Formula, Space group, Functional, Calculated VBM–CBM gap [eV]
Bi1 Ir1 Ti1, F-43m, r2SCAN+D4, 1.00